trigonal Ta3Nb4C3N4 [P3m1] by LAK -> electronic density of states near the Fermi level (within about 0.4 eV) 0.449 states/eV per atom
hexagonal ordered Ta0.5Nb1.5CN [P-6m2] by DFT (LDA) -> electronic density of states near the Fermi level (within about 0.4 eV) 0.389 states/eV per atom
D024 TiPt3, Sn dopant on a Ti site (Sn_Ti) (site 2 of 2), 1/8 substitution by SCAN+rVV10 (remark: doubtful: the average over energy may be far from the value at the Fermi level itself, and can even change the other way) -> electronic density of states near the Fermi level (within about 0.4 eV) 0.486 states/eV per atom
Fe3Al [Fm-3m], neutral O interstitial, 32-atom cell by BEEF-vdW -> electronic density of states near the Fermi level (within about 0.4 eV) 0.863 states/eV per atom, spin polarization near the Fermi level -41.70 %, total magnetic moment per cell 50.49 μ_B, max. atomic spin moment ms 2.451 μ_B